DFT results

With r2SCAN shifted to the HSE06 gap, we obtain for Ca4Bi2O9 (P21/c) a refractive index at 589 nm (at 49° from c) of 2.18, a refractive index at 589 nm (along b) of 2.18 and a refractive index at 589 nm (at 24° from a) of 2.22.
With r2SCAN shifted to the HSE06 gap, we obtain for AgPbPuO$_{5}$ (No. 15) a refractive index at 589 nm (at 23° from a) of 2.57, a refractive index at 589 nm (at 47° from c) of 3.22 and a refractive index at 589 nm (along b) of 3.25.
With r2SCAN shifted to the HSE06 gap, we obtain for Rb$_{3}$ScO$_{3}$ (No. 12) a refractive index at 589 nm (at 33° from c) of 1.70, a refractive index at 589 nm (along b) of 1.74 and a refractive index at 589 nm (at 44° from a) of 1.76.
With r2SCAN+U+rVV10 shifted to the HSE06 gap, we obtain for YCrCl6 (C2) a refractive index at 589 nm (perpendicular to the ab plane) of 1.85, a refractive index at 589 nm (along a) of 1.89 and a refractive index at 589 nm (along b) of 1.89.
Calculations on Cs5RbZnFeO5 (Cm) with r2SCAN+U shifted to the HSE06 gap yield a refractive index at 589 nm (at 24° from a) of 1.89, a refractive index at 589 nm (along b) of 1.91 and a refractive index at 589 nm (at 32° from c) of 1.94.
With r2SCAN shifted to the HSE06 gap, we obtain for Ac$_{3}$Ta$_{2}$O$_{2}$N$_{5}$ (No. 139) a refractive index at 589 nm (across c) of 3.01 and a refractive index at 589 nm (along c) of 2.75.
Calculations on TlH$_{3}$F$_{4}$ (No. 167) with r2SCAN shifted to the HSE06 gap yield a refractive index at 589 nm (across c) of 1.56 and a refractive index at 589 nm (along c) of 1.54.
Calculations on Ca$_{3}$In$_{2}$(SeO$_{3}$)$_{6}$ (No. 167) with r2SCAN shifted to the HSE06 gap yield a refractive index at 589 nm (across c) of 1.88 and a refractive index at 589 nm (along c) of 1.77.
With r2SCAN+U shifted to the HSE06 gap, we obtain for Mg$_{14}$MnCrO$_{16}$ (No. 47) a refractive index at 589 nm (along a) of 1.78, a refractive index at 589 nm (along b) of 1.78 and a refractive index at 589 nm (along c) of 1.76.
Calculations on K3Y2BiS6 (C2/m) with r2SCAN+rVV10 shifted to the HSE06 gap yield a refractive index at 589 nm (perpendicular to the ab plane) of 2.32, a refractive index at 589 nm (along b) of 2.50 and a refractive index at 589 nm (along a) of 2.50.
With r2SCAN+rVV10 shifted to the HSE06 gap, we obtain for Ag$_{2}$Bi$_{2}$Al$_{2}$S$_{3}$Cl$_{8}$ (No. 190) a refractive index at 589 nm (across c) of 2.25 and a refractive index at 589 nm (along c) of 2.12.
With r2SCAN+rVV10 shifted to the HSE06 gap, we obtain for NaLaUS$_{4}$ (No. 74) a refractive index at 589 nm (along a) of 2.91, a refractive index at 589 nm (along b) of 2.24 and a refractive index at 589 nm (along c) of 2.31.
Calculations on Ba3Ta2VO9 (P-3m1) with r2SCAN+U shifted to the HSE06 gap yield a refractive index at 589 nm (across c) of 2.61 and a refractive index at 589 nm (along c) of 2.72.
With r2SCAN+rVV10 shifted to the HSE06 gap, we obtain for CaSn$_{2}$I$_{6}$ (No. 166) a refractive index at 589 nm (across c) of 2.67 and a refractive index at 589 nm (along c) of 2.58.
With r2SCAN shifted to the HSE06 gap, we obtain for K$_{3}$Ge(OH)S$_{3}$·H$_{2}$O (No. 2) a refractive index at 589 nm (nearly perpendicular to the bc plane) of 1.77, a refractive index at 589 nm (at 26° from c) of 1.88 and a refractive index at 589 nm (at 28° from b) of 1.90.
With r2SCAN+rVV10 shifted to the HSE06 gap, we obtain for C$_{18}$H$_{14}$N$_{2}$O$_{4}$ (No. 2) a refractive index at 589 nm (at 52° from c) of 1.52, a refractive index at 589 nm (at 23° from a) of 1.99 and a refractive index at 589 nm (at 31° from b) of 2.15.